| formula | system | theory | As–O(ligand phosphoryl) bond distance (mean) [angstrom] | As–oxo bond length (avg.) [angstrom] | average As–OH bond length [angstrom] | hydrogen-bond number N$_{HB}$ (donor: solute, acceptor: outer waters) | number of HOH···solute hydrogen bonds from the outer waters |
|---|---|---|---|---|---|---|---|
| aqueous species AsO(PO$_4$)(OH)³⁻ | trigonal pyramidal, singlet, ligand bound by 1 phosphoryl O; ligand, in any protonation state: phosphate | B3LYP-D4/C-PCM with 12 explicit outer waters | 1.900 | 1.717 | 1.854 | 0.00 | 12 |